First-principles data

| compound | system | functional | remark | result |
|---|---|---|---|---|
| gas-phase protolysis MoCp2Cl2 + HCOOH → Mo(HCOO)Cp2Cl + HCl | - | PBE0-D3(BJ)//ωB97X-D3(BJ) | the same calculation in ωB97M-V missed its lab check on transition metals' reaction enthalpies | enthalpy of reaction at 298 K 29.0 kJ mol⁻¹ |
| gas-phase reaction GeH2(NH2)2 + NH3 → GeH(NH2)3 + H2 | - | ωB97M-V//ωB97X-D3(BJ) | - | enthalpy of reaction at 298 K -14.1 kJ mol⁻¹; ΔG_rxn (100 °C, 1 bar) -3.0 kJ mol⁻¹; ΔG_rxn (200 °C, 1 bar) -0.6 kJ mol⁻¹; ΔG_rxn (300 °C, 1 bar) 1.3 kJ mol⁻¹; ΔG_rxn (400 °C, 1 bar) 2.9 kJ mol⁻¹ |
| gas-phase ligand exchange Ir(hfac)(CO)2 + BH3 → IrH(CO)2 + BH2OC(CF3)(CHC(CF3)(O)) | hfac: hexafluoroacetylacetonate | PW6B95-D3(BJ)//ωB97X-D3(BJ) | not checked against measurements | enthalpy of reaction at 298 K 23.0 kJ mol⁻¹ |
| In(CH3)3 + (CH3)2NNH2 → In(CH3N(CH3)NH)(CH3)2 + CH4 (protonolysis, gas phase) | - | r2SCAN-D4//ωB97X-D3(BJ) | - | enthalpy of reaction at 298 K -55.9 kJ mol⁻¹ |
| the gas-phase protolysis TaCl2F3 + HCl → TaCl3F2 + HF | - | PW6B95-D3(BJ)//ωB97X-D3(BJ) | the same calculation in ωB97M-V missed its lab check on transition metals' reaction enthalpies | enthalpy of reaction at 298 K 25.9 kJ mol⁻¹ |
| gas-phase reaction Mo(cyclo[CH2CHCHCHCHCHCH])(CO)2 + Si(OH)3(Si(OH)3) → Mo(cyclo[CH2CHCHCHCHCHCH])(Si(OH)3)2(CO)2 | second reactant: a molecular model of an oxygen vacancy, which is an Si-Si bond; surface modeled: silica | r2SCAN-D4//ωB97X-D3(BJ) | not checked against measurements | enthalpy of reaction at 298 K -154.4 kJ mol⁻¹ |
| vapor-phase conversion of Rh(CH3)3F3 and Al(CH3)3 into Rh(CH3)4F2 and Al(CH3)2F by exchange of ligands | - | r2SCAN-D4//ωB97X-D3(BJ) | not checked against measurements; a species has a lower, rearranged form | enthalpy of reaction at 298 K -152.1 kJ mol⁻¹ |
| gas-phase ligand exchange Rh(Me-amd)(CO)2 + AlCl3 → RhCl(CO)2 + Al(Me-amd)Cl2 | Me-amd: N,N'-dimethylacetamidinate | ωB97M-V//ωB97X-D3(BJ) | not checked against measurements | enthalpy of reaction at 298 K -24.1 kJ mol⁻¹; ΔG_rxn (100 °C, 1 bar) -30.3 kJ mol⁻¹; ΔG_rxn (200 °C, 1 bar) -31.7 kJ mol⁻¹; ΔG_rxn (300 °C, 1 bar) -33.0 kJ mol⁻¹; ΔG_rxn (400 °C, 1 bar) -34.2 kJ mol⁻¹ |
| gas-phase ligand exchange PtH(MeCp)(CH3)2 + AlH3 → PtH2(MeCp)(CH3) + AlH2(CH3) | - | r2SCAN-D4//ωB97X-D3(BJ) | not checked against measurements | enthalpy of reaction at 298 K -66.8 kJ mol⁻¹ |
| gas-phase reaction SnCl2 + H2O2 → Sn(OOH)Cl + HCl | - | PW6B95-D3(BJ)//ωB97X-D3(BJ) | - | enthalpy of reaction at 298 K 50.9 kJ mol⁻¹ |
| gas-phase HI activation by RuH2(PF3)3 through oxidative addition to yield RuH3I(PF3)3 | - | PBE0-D3(BJ)//ωB97X-D3(BJ) | the same calculation in ωB97M-V missed its lab check on transition metals' reaction enthalpies; a species has a lower, rearranged form | enthalpy of reaction at 298 K -100.7 kJ mol⁻¹ |
| the gas-phase protolysis Rh(NH2)F5 + NH3 → Rh(NH2)2F4 + HF | - | ωB97M-V//ωB97X-D3(BJ) | this method missed its lab check on transition metals' reaction enthalpies; spin-contaminated | enthalpy of reaction at 298 K -143.2 kJ mol⁻¹; ΔG_rxn (100 °C, 1 bar) -141.2 kJ mol⁻¹; ΔG_rxn (200 °C, 1 bar) -141.2 kJ mol⁻¹; ΔG_rxn (300 °C, 1 bar) -141.4 kJ mol⁻¹; ΔG_rxn (400 °C, 1 bar) -141.9 kJ mol⁻¹ |